Simulation summary

## gas-phase dissociation BMe(OtBu)⁺ → BMe⁺ + OtBu
ωB97M-V//ωB97X-D3(BJ) results
remark: not checked against measurements
dissociation energy at 0 K: 8.30 eV